Calculations on a surface Ru atom (bonded to H and 9 Ru, and to C of the adsorbate; level with the adsorbate-free surface's top heavy atom) beside intact adsorbed CpH on clean Ru(0001) surface (coverage 0.99 per nm²) with RPBE ΔSCF on r²SCAN+rVV10 geometries (remark: its lab check passed, but had no case like this) yield a Ru 3d5/2 BE (vs. E$_F$, one-point calibration to experiment) of 279.72 eV and a ruthenium 3d5/2 core-electron binding energy shift (ΔCEBE) from the same level in the substrate of -0.28 eV.